Computed values

- MgO in Fm-3m, As_i: DFT-r2SCAN (remark: this charge state isn't settled) closest arsenic–oxygen distance, charge state +3 1.79 Å, closest arsenic–oxygen distance, charge state -1 1.77 Å
- ZnInGaO4 in R3m, As_In: DD-RSH-CAM (remark: this charge state isn't settled) closest arsenic–oxygen distance, charge state +2 1.86 Å, As dopant offset from the lattice site at q = +2 0.01 Å, closest arsenic–oxygen distance, charge state 0 2.11 Å, As dopant offset from the lattice site at q = 0 0.03 Å